First-principles data

La4LuSc3O12 (P-1), uniaxial strain ε = +1% along [001]; r²SCAN; maximum first-shell bond length around lanthanum 3.012 Å; mean transverse normal strain -0.275 %
RbLaCuO3 (Imm2), at 4 GPa; GGA-PBEsol; maximum first-shell bond length around lanthanum 2.688 Å; dilatation ΔV/V -3.715 %
lanthanum lutetium oxide (LaLuO3) (C2/m), uniaxial strain ε = +1% along [100]; r²SCAN; maximum first-shell bond length around lanthanum 2.630 Å; mean transverse normal strain -0.322 %
La3NbO7 (Cmcm), (001) in-plane biaxial strain of +3%; GGA-PBE; maximum first-shell bond length around lanthanum 2.890 Å; lattice strain Δd/d_0 of the (001) planes -1.707 %
LaYCo4Au4As4 (Pm), uniaxial strain ε = +1% along [100]; GGA-PBEsol; maximum first-shell bond length around lanthanum 3.524 Å; mean transverse normal strain -0.334 %
LaNiGa2 (Cmmm), at 6 GPa; GGA-PBEsol; maximum first-shell bond length around lanthanum 3.275 Å; dilatation ΔV/V -5.549 %
La2Lu2N3F3 (Pm), (001) in-plane biaxial strain of -2%; r²SCAN; maximum first-shell bond length around lanthanum 2.753 Å; lattice strain Δd/d_0 of the (001) planes 2.090 %
LaScS3 (Pnma), (010) in-plane biaxial strain of -1.5%; GGA-PBEsol; maximum first-shell bond length around lanthanum 3.314 Å; lattice strain Δd/d_0 of the (010) planes 1.243 %
LaAu (Cmcm), (001) in-plane biaxial strain of -0.5%; r²SCAN; maximum first-shell bond length around lanthanum 3.232 Å; lattice strain Δd/d_0 of the (001) planes 0.611 %
LaAsTe (Pnma); r²SCAN; maximum first-shell bond length around lanthanum 3.361 Å
LaBi2 (Cmce), (010) in-plane biaxial strain of +2%; GGA-PBEsol; maximum first-shell bond length around lanthanum 3.560 Å; lattice strain Δd/d_0 of the (010) planes -0.882 %
La4B2N5 (C2/m), uniaxial strain ε = -1.6% along [100]; GGA-PBEsol; maximum first-shell bond length around lanthanum 2.955 Å; mean transverse normal strain 0.453 %
KLaTi2O6 (Amm2); GGA-PBEsol; maximum first-shell bond length around lanthanum 2.777 Å
LaCo5 (Cccm), uniaxial strain ε = -2.4% along [010]; DFT-LDA; maximum first-shell bond length around lanthanum 3.154 Å; mean transverse normal strain 0.940 %
La2PdNiGa4 (Amm2), uniaxial strain ε = -0.5% along [010]; GGA-PBEsol; maximum first-shell bond length around lanthanum 3.420 Å; mean transverse normal strain 0.135 %
LaTiSi2 (Pmn2_1), (001) in-plane biaxial strain of -0.5%; GGA-PBE; maximum first-shell bond length around lanthanum 3.166 Å; lattice strain Δd/d_0 of the (001) planes 0.299 %
La2Ni2Ga3Al (Amm2); GGA-PBEsol; maximum first-shell bond length around lanthanum 3.400 Å
lanthanum aluminum oxide (LaAlO3) (Imma); GGA-PBEsol; maximum first-shell bond length around lanthanum 2.914 Å
LaMnSi2 (Cmcm), -1% biaxial strain in the (100) plane; GGA-PBEsol; maximum first-shell bond length around lanthanum 3.304 Å; lattice strain Δd/d_0 of the (100) planes 0.891 %
orthorhombic LaScO3 (Pnma); GGA-PBE; maximum first-shell bond length around lanthanum 2.911 Å
LaMnCo (Imma), +1.5% biaxial strain in the (001) plane; GGA-PBE; maximum first-shell bond length around lanthanum 3.361 Å; lattice strain Δd/d_0 of the (001) planes -1.714 %
La4Y2O9 (C2/m), +1.6% biaxial strain in the (001) plane; GGA-PBE; maximum first-shell bond length around lanthanum 2.748 Å; lattice strain Δd/d_0 of the (001) planes -2.198 %
orthorhombic La2TiO5, (001) in-plane biaxial strain of -2%; GGA-PBEsol; maximum first-shell bond length around lanthanum 2.550 Å; lattice strain Δd/d_0 of the (001) planes 2.653 %
LaCuS2 (P2_1/c), uniaxial strain ε = +1% along [010]; GGA-PBEsol; maximum first-shell bond length around lanthanum 3.488 Å; mean transverse normal strain -0.339 %